DFT results

formula	symmetry	functional	result
Ca6RhPt	Amm2	r2SCAN+rVV10	mean Bader charge (Ca) 1.02 e; mean Bader charge (Rh) -3.14 e; mean Bader charge (Pt) -3.00 e
K4InCl5	C2/m, #12	r2SCAN+rVV10	shear modulus 9.4 GPa; Young's modulus 24.7 GPa; Poisson ratio 0.31; density 2.43 g/cm³; hydrostatic bulk modulus 21.5 GPa; universal anisotropy index 3.3